According to r2SCAN, the (100) face of NaPd3S4 (space group No. 223) has an electron work function of 4.78 eV.
At the r²SCAN+rVV10 level, K2Pt3SnSe6 (space group P-3m1) shows an elastic shear modulus of 17 GPa and a modulus of elasticity of 42 GPa.
At the r2SCAN level, Ba2CuO4Sc (space group No. 123) shows a D_calc of 5.47 g/cm^3, a signed distance to the hull of all other phases (positive above) of -41 meV per atom and a cohesion energy of 5.72 eV/atom.
According to RPBE, the (01-12) face of ordered ErTe0.5S0.5 (space group No. 160) (remark: on the Er side of (01−12), nearest to Er) has a RPBE energy barrier for dissociative chemisorption of H2(g) of 0.08 eV and a RPBE transition-state energy for H2 dissociation of 0.08 eV.
At the HSE06 level, Bi3S6Sb (space group No. 11) shows an enthalpy of formation of -0.31 eV/atom.
According to r2SCAN, AgF72In11P12 (space group No. 164) has an enthalpy of formation of -2.61 eV/atom.
According to r2SCAN, Mg2Rh5U (space group No. 139) (face: (0 0 1)) has an average surface energy of the equilibrium crystal shape of 1.82 J m⁻², a fraction of the Wulff shape covered by the predominant {hkl} family of 27 %, a Wulff shape flatness of 1.04, a degree of elongation of the equilibrium particle shape of 1, a sphericity of the Wulff shape of 0.97 and an energy of formation for a particle 5 nanometres in size of -0.390 eV/atom.
According to r2SCAN, the (212) face of CoCrPt2 (space group No. 123) has an electron work function of 4.64 eV.
According to r²SCANh, ZrAsSe (space group Immm) has a D_calc of 6.61 g/cm^3 and a signed distance to the hull of all other phases (positive above) of -7 meV per atom.
At the RPBE level, the (101) face of CuNiSe2 (space group No. 2) (no spin) shows an electron work function of 5.18 eV.
According to r2SCAN, Ag16Cu8P7PtSe32 (space group No. 1) has a bulk modulus K of 43 GPa.
At the r²SCAN+U level, TiV15O24 (space group P1) shows a V/N of 10.2 Å³/atom.
According to r2SCAN, Ag3Cd (space group I4/mmm) has a total magnetic moment per atom of 0.00 μB per atom.
At the r2SCAN level, the (211) face of GaKTe2 (space group No. 122) shows a surface energy per unit area of 0.27 J m⁻².
According to r²SCAN+rVV10, the (110) surface of orthorhombic ZnSiN2 (space group Pna21) (remark: may be polar) has a surface energy per unit area of 2.57 J m⁻².
At the r2SCAN level, the (331) face of HfIrZr (space group No. 69) shows a surface energy per unit area of 2.12 J m⁻².